DFT results

- PdSn2 in Pnnm, No. 58: r²SCAN softest optical mode frequency at q = 0 (negative if unstable) 45.85 cm⁻¹